DFT results

* LaLu3N2Se2F2 in Cm, (010)-plane biaxial strain: -0.5%: PET-MAD-S 1.6 (machine-learned potential) energy relative to the unstrained structure 0.443 meV per atom, average in-plane stress (tensile positive) -0.745 GPa
* MgHgZn2Se4 in P-4m2, (001)-plane biaxial strain: -4.5%: r2SCAN energy relative to the unstrained structure 21.05 meV per atom, average in-plane stress (tensile positive) -3.120 GPa